Within PBE0, MoSTe (R3m, #160) (biaxially strained by -3% in the (0001) plane) is found to have a computed energy gap of 1.6 eV. In3N2As (Imm2, #44) was studied in PBE (remark: doubtful: it includes the strain energy of another functional's geometry), where its formation energy from the elements equals 0.1 eV/atom. Cu4Zn (P-6m2, #187) (shear strain of +3.6% between the [0001] and [11-20] directions) was studied in PBE, where its density of states within about 0.2 eV of the Fermi energy equals 0.300 states/eV per atom, its energy relative to the unstrained structure equals 1.131 meV atom⁻¹ and its τ_shear equals 1.040 GPa. ScIn2YN4 (P3m1) (+3% biaxial strain in the (11-20) plane) was studied in PBEsol, where its energy relative to the unstrained structure equals 13.03 meV atom⁻¹ and its mean in-plane stress σ∥ (positive = tensile) equals 4.857 GPa.